compound & space group & case & method & remark & base-10 logarithm of the solid solubility of iodine at 100 °C in atoms per matrix atom & base-10 logarithm of the solid solubility of iodine at 400 °C in atoms per matrix atom & base-10 logarithm of the solid solubility of iodine at 800 °C in atoms per matrix atom \\
\hline
NiSi & Pnma, No. 62 & interstitial iodine (I$_{i}$), host Si forced off its site and replaced there by I, exposed to 1 bar I2 gas, compound formation suppressed & r2SCAN+rVV10 on rescaled r2SCAN geometries & not checked against measurements; the lowest interstitial has a host atom off its site, which may take a high barrier to reach; the small cell strains the interstitial, raising its energy & -96.1 & -55.4 & -36.5 \\